Calculated properties

1. gaseous BeF2⁺, doublet, cation of: beryllium difluoride: ωB97X-D3(BJ) Hirshfeld charge on the Be atom 0.92 e, Hirshfeld charge on each F atom 0.04 e, Hirshfeld spin population on the Be atom -0.01, Hirshfeld spin population on each F atom 0.51